compound & space group & system & functional & phonon frequency at which cumulative κ_lat reaches 50% of the total [1/cm] & phonon frequency at which cumulative κ_lat reaches 90% of the total [1/cm] \\
\hline
sulvanite Cu3NbSe4 & P-43m & at 600 K & DFT-r2SCAN & 29 & 69 \\
AgRhGeS₄ & Imma, #74 & calculated at 600 K & DFT-r2SCAN & 42 & 155 \\
KNaThF₆ & P-3, #147 & calculated at 300 K & DFT-r2SCAN & 38 & 216 \\
LaZnPO & P4/nmm & at 300 K & DFT-r2SCAN & 68 & 327 \\
MgMnSc₄S₈ & R3m, #160 & calculated at 300 K & DFT-r2SCAN & 46 & 128 \\
Sr2MgBiSb & Cmc21 & at 300 K & r2SCAN+rVV10 & 32 & 82 \\
Y₂CoTiO₆ & P2₁/c, #14 & calculated at 600 K & r2SCAN+U & 63 & 226 \\
SrCaTi₂O₆ & Pmc2₁, #26 & calculated at 300 K & DFT-r2SCAN & 119 & 367 \\